Simulation summary

compound & space group & case & theory & remark & result \\
\hline
CH₃OH(ads) → CH₃(ads) + OH(ads) on Ir(211) & - & - & r²SCAN+rVV10//rev-vdW-DF2 & not checked against measurements & reaction energy for separately adsorbed reactants and products -1.38 eV \\
dehydrated amorphous SiO₂ with strained, exposed Si sites and 1.4 free OH/nm² & - & surface Si atom (bonded to 4 O, and to O of the adsorbate; 1.0 Å below the adsorbate-free surface's top heavy atom; one of 2 alike) beside intact adsorbed Si(nPr)(OMe)3, coverage 0.69 per nm² & r²SCAN ΔSCF on r²SCAN+rVV10 geometries & its lab check passed, but had no case like this; one small patch, and a learned potential made the glass; the surface is metastable, as it has a lower form & Si 2p3/2 core ionization energy (relative to the vacuum level of the surface with no adsorbate, calibrated using one experimental peak) 109.41 eV; silicon 2p3/2 core-electron binding energy shift (ΔCEBE) from the same level in the substrate 0.60 eV; ΔBE_initial(Si 2p3/2) vs. substrate peak 0.84 eV; final-state contribution to the Si 2p3/2 core-level shift relative to the substrate peak -0.24 eV \\
La₂Sn₅ & Cmmm & r2SCAN structure, axes a < c < b & LAK + Boltzmann transport with a constant mean free path & the same calculation in r2SCAN missed its lab check; so anisotropic that a polycrystal's value can lie far from the mean & apparent carrier concentration from the magnitude of the mean Hall coefficient at 295 K 1.44 ×10²² cm⁻³; μ_Hall/ℓ (T = 295 K, MFP ℓ in nm) 1.62 cm2/V·s \\
M-phase (P21/c) Hf₀.₅Zr₀.₅O₂ (100) film with 6 layers of metal ions and vacuum on both sides & - & Hf and Zr in alternate planes, at +1.5% biaxial strain, bare & one-shot HSE06 on r²SCAN+rVV10 orbitals and geometries & this method missed its lab check; the k-mesh can miss a band edge & ionization energy from the bulk VBM averaged over both surfaces 8.62 eV \\